DFT results

Crystal	Symmetry	Case	Theory	Remark	Result
monoclinic intermetallic Fe<sub>2</sub>Pd<sub>8</sub>Ni	C2/m	-	GGA-PBEsol	-	electronic density of states near the Fermi level (within about 0.4 eV) 1.046 states/eV per atom; spin polarization near E<sub>F</sub> -41.29 %; maximum spin magnetic moment on a single atom 3.158 μ_B
orthorhombic intermetallic Ti<sub>3</sub>TaMn<sub>4</sub>	Fmmm	-	GGA-PBEsol	-	electronic density of states near the Fermi level (within about 0.4 eV) 1.044 states/eV per atom; shear modulus (VRH average) 90.99 GPa; Young's modulus (Voigt–Reuss–Hill average) 239.1 GPa; highest phonon frequency at q = 0 for the cell used in the calculation 303.9 1/cm; energy relative to the Pmmm ordering -4.391 meV/atom; Poisson's ratio ν<sub>H</sub> in the Hill approximation 0.314
Ba2CoOsO6	I4/mmm	-	LDA	not the ground state	electronic density of states near the Fermi level (within about 0.4 eV) 0.690 states/eV per atom; spin polarization near E<sub>F</sub> 3.51 %; maximum spin magnetic moment on a single atom 2.516 μ_B
HfZr4Se5Te5	P3m1	-	rev-vdW-DF2	-	electronic density of states near the Fermi level (within about 0.4 eV) 0.288 states/eV per atom
orthorhombic intermetallic Pt<sub>5</sub>Cu<sub>2</sub>Al<sub>7</sub>	Cmmm	-1.6% biaxial strain in the (001) plane	GGA-PBEsol	-	electronic density of states near the Fermi level (within about 0.4 eV) 0.246 states/eV per atom; average in-plane stress (σ<sub>xx</sub> + σ<sub>yy</sub>)/2 (tensile > 0) -2.873 GPa
SnSi6C3Ge4	Imm2	-	GFN1-xTB (tight binding)	-	electronic density of states near the Fermi level (within about 0.4 eV) 0.138 states/eV per atom
orthorhombic NbW<sub>3</sub>NiSi<sub>7</sub> (niobium tungsten nickel silicide)	Pmm2	-	r²SCAN	-	electronic density of states near the Fermi level (within about 0.4 eV) 0.486 states/eV per atom
tetragonal Hf<sub>2</sub>Fe<sub>2</sub>Ir<sub>2</sub>TlGa	P-4m2	-	mTASK	-	electronic density of states near the Fermi level (within about 0.4 eV) 0.374 states/eV per atom
orthorhombic Zn<sub>2</sub>Ge<sub>2</sub>PAs<sub>3</sub>	Amm2	-	MVS	-	electronic density of states near the Fermi level (within about 0.4 eV) 0.083 states/eV per atom
orthorhombic intermetallic Sc<sub>6</sub>Cu<sub>4</sub>AlIn	Cmmm	-	r²SCAN	-	electronic density of states near the Fermi level (within about 0.4 eV) 0.687 states/eV per atom; energy relative to the I4/mmm ordering -1.436 meV/atom
orthorhombic Mo<sub>2</sub>InGaO<sub>8</sub> (molybdenum indium gallium oxide)	Imm2	+1.5% shear strain between [001] and [010]	r²SCAN	-	electronic density of states near the Fermi level (within about 0.4 eV) 0.237 states/eV per atom; spin polarization near E<sub>F</sub> 79.93 %; maximum spin magnetic moment on a single atom 1.233 μ_B; strain energy per atom 0.862 meV/atom; stress in shear 1.613 GPa
orthorhombic intermetallic Sc<sub>3</sub>CoAg<sub>2</sub>	Cmmm	-1.2% biaxial strain in the (001) plane	LDA	-	electronic density of states near the Fermi level (within about 0.4 eV) 0.770 states/eV per atom; strain energy per atom 2.025 meV/atom; average in-plane stress (σ<sub>xx</sub> + σ<sub>yy</sub>)/2 (tensile > 0) -1.246 GPa